## one additional O atom incorporated in an amorphous NbN matrix, in one cell, at the highest saddle of the easiest endless path, with nearby atoms Nb 1.97, Nb 2.06, Nb 2.10, Nb 2.35 Å away, without zero-point energy
DFT (r2SCAN) results
remark: not checked against measurements; for H in metallic glasses such barriers are mostly above the measured ones; a learned potential made the glass
permeation activation energy (per atom, referenced to gas-phase triplet O2): -1.29 eV

## one additional S atom incorporated in an amorphous Ti42Si8N50 matrix, in one cell, at the highest saddle of the easiest endless path, with nearby atoms Ti 2.36, Ti 2.54, N 2.55, Ti 2.56, N 2.64, Ti 2.67, Ti 2.74, Ti 2.98 Å away, without zero-point energy
DFT (r2SCAN) results
remark: not checked against measurements; for H in metallic glasses such barriers are mostly above the measured ones; a learned potential made the glass
permeation activation energy (per atom, referenced to gas-phase triplet S2): 2.24 eV

## one additional Cl atom incorporated in an amorphous Ta75Si25 matrix, no ZPVE, mean of per-cell values
PBEsol on rescaled r2SCAN geometries results
remark: not checked against measurements; for H in metallic glasses such barriers are mostly above the measured ones; a learned potential made the glass
E_a,perm (per atom, vs. Cl2 gas): 2.79 eV

## an extra B atom in amorphous Ta36Si14N50, mean over cells, without zero-point energy
RPBE on rescaled r2SCAN geometries results
remark: not checked against measurements; the glass itself settled at a saddle, which makes this unsure; for H in metallic glasses such barriers are mostly above the measured ones; a learned potential made the glass
permeation activation energy of boron per atom, relative to α-rhombohedral B: 2.18 eV

## one additional O atom incorporated in an amorphous TiB2 matrix, one supercell, rate-limiting saddle of the lowest-barrier percolating path, B at 1.45 Å and Ti at 1.95, 2.06 and 2.43 Å nearby, without ZPE
RPBE on rescaled r2SCAN geometries results
remark: not checked against measurements; the glass itself settled at a saddle, which makes this unsure; an unconverged hop may be higher; a lower path may have been missed; for H in metallic glasses such barriers are mostly above the measured ones; a learned potential made the glass
permeation activation energy (per atom, referenced to gas-phase triplet O2): 1.00 eV

## one additional O atom incorporated in an amorphous W39Si23N38 matrix, one cell, migration-limiting saddle on the easiest endless route, neighbours Si 1.70 Å, Si 1.81 Å, N 2.34 Å, zero-point energy not included
DFT (r2SCAN) results
remark: not checked against measurements; for H in metallic glasses such barriers are mostly above the measured ones; a learned potential made the glass
permeation activation energy (per atom, referenced to gas-phase triplet O2): -0.51 eV

## one additional Br atom incorporated in an amorphous Ta36Si14N50 matrix, in one cell, at the highest saddle of the easiest endless path, with nearby atoms Si 2.30, Ta 2.48, N 2.53, Ta 2.60, N 2.63, Ta 2.70, Ta 3.01 Å away, without zero-point energy
DFT (r2SCAN) results
remark: not checked against measurements; for H in metallic glasses such barriers are mostly above the measured ones; a learned potential made the glass
E_a,perm (per atom, vs. Br2 gas): 4.56 eV

## one additional S atom incorporated in an amorphous TiSi matrix, no ZPVE, mean of per-cell values
PBEsol on rescaled r2SCAN geometries results
remark: not checked against measurements; one hop may have a higher saddle; an unconverged hop may be higher; for H in metallic glasses such barriers are mostly above the measured ones; a learned potential made the glass
permeation activation energy (per atom, referenced to gas-phase triplet S2): 0.18 eV

## one additional H atom incorporated in an amorphous Ru72B28 matrix, individual cell, highest-lying saddle on the easiest path for long-range transport, Ru at 1.67, 1.69, 1.75 Å, zero-point vibrational energy omitted
DFT (r2SCAN) results
remark: this method missed its lab check on diffusion barriers; for H in metallic glasses such barriers are mostly above the measured ones; a learned potential made the glass
E_a,perm (per atom, vs. H2 gas): 0.73 eV
diffusion barrier: 0.56 eV

## one additional N atom incorporated in an amorphous W2C matrix, single supercell, highest transition state along the optimal percolating route, d(C) = 1.84 Å, d(W) = 2.05, 2.07, 2.11, 2.13, 2.59 Å, no ZPE
DFT (r2SCAN) results
remark: not checked against measurements; for H in metallic glasses such barriers are mostly above the measured ones; a learned potential made the glass
E_a,perm (per atom, vs. N2 gas): 1.49 eV
diffusion barrier: 2.78 eV

## one additional C atom incorporated in an amorphous Ru72B28 matrix, in one cell, at the highest saddle of the easiest endless path, with nearby atoms Ru 1.87, Ru 1.91, Ru 1.96, Ru 2.22 Å away, without zero-point energy
PBEsol on rescaled r2SCAN geometries results
remark: not checked against measurements; for H in metallic glasses such barriers are mostly above the measured ones; a learned potential made the glass
Q_perm per atom, from diamond: 1.96 eV